formula, space group, case, functional, remark, static relative permittivity, experimental value
FrAu2CuSe2, C2/m, "+2% uniaxial strain along [010], other dimensions held", r2SCAN meta-GGA, -, 7.7, -
ZrGe2O6, P-31m, -, DFT (PBEsol), -, 21.6, -
I2OSr2, No. 72, +2% equibiaxial strain in (100), r2SCAN meta-GGA, -, 10.5, -
Br3I2NaTl4, No. 12, -, DFT (PBEsol), -, 15.7, -
alpha-PbO2-type tin(IV) oxide, No. 60, applied [010]–[100] shear of +3.6%, r2SCAN meta-GGA, -, 11.8, unstrained SnO2 (P42/mnm): static permittivity 12.6
CaMg5Se6, No. 12, -1% equibiaxial strain in (100), DFT (PBEsol), -, 16.7, -
Li2N2Ti, No. 164, +2.4% uniaxial deformation along [1-100], DFT (PBEsol), doubtful: two programs disagree under PBEsol, 264.2, -
CdPbF6, R-3, -, r2SCAN meta-GGA, -, 7.0, -
O7Si2SrZr, No. 5, +2% equibiaxial strain in (001), r²SCAN+D3(BJ), -, 12.7, -
BeCd3Se2Te2, No. 42, -, r²SCAN+D3(BJ)-ATM, -, 10.3, -
CuFSSr, No. 129, -, DFT (PBEsol), -, 13.0, -
strontium tin oxide, No. 167, -, DFT (PBEsol), -, 28.4, "SrSnO3 (perovskite, Pnma): static permittivity 18 (ceramic, 293 K, at 1 MHz)"
AuBrO2Sr2, No. 166, -, r2SCAN meta-GGA, -, 7.9, -
AlPS3Se, No. 1, -, r2SCAN meta-GGA, -, 7.2, -
S2Se3TeZn6, No. 1, "+1.5% [001] uniaxial strain, lateral dimensions fixed", r2SCAN meta-GGA, -, 9.7, -
ordered Sr0.5Ca0.5AlSiO4F, No. 5, -, r2SCAN meta-GGA, -, 9.1, -
CsNaS, No. 194, -, DFT (PBEsol), -, 12.4, -
AgAlSeTe, No. 9, -, DFT (PBEsol), doubtful, 10.4, -
ordered Sc0.25In0.25Al0.5N, No. 115, -, DFT (PBEsol), -, 10.7, -
GaAl5N6, P31m, -, DFT (PBEsol), -, 8.9, -
GeIn2MgN4, No. 121, -, r²SCAN+D3(BJ)-ATM, doubtful, 10.6, -
CsGaNH, P3m1, -, DFT (PBEsol), -, 11.9, -
MgSnP2O8, C2/m, -0.5% biaxial strain in the (100) plane, DFT (PBEsol), -, 8.3, -
ordered Cu2ZnSiSe2.5S1.5, No. 1, applied [001]–[100] shear of +6.75%, DFT (PBEsol), doubtful, 11.0, -
AuLaSSrTe2, No. 63, -0.8% equibiaxial strain in (001), DFT (PBEsol), doubtful, 18.0, -
CuLa2LiO2S2, No. 115, -, DFT (PBEsol), -, 19.1, -
ordered Mg0.5Zn1.5OS, No. 5, -, DFT (PBEsol), -, 9.6, -
Sr2LaTaO6, R-3, -, r2SCAN meta-GGA, -, 43.4, "Sr(La0.5Ta0.5)O3 (alloy, P21/c): static permittivity 27.1 (ceramic, at 8.4 GHz)"
Zr2Pt2GaSb, I-42d, +0.8% uniaxial strain along [110], DFT (PBEsol), doubtful, 21.6, -
Bi2O7Si2, No. 12, at 6 GPa, DFT (PBEsol), -, 15.3, -
wolframite-type ScNbO4, P2/c, -1% uniaxial strain along [001], r2SCAN meta-GGA, -, 24.4, -
InS4TeTl, No. 82, -, r2SCAN meta-GGA, -, 22.7, -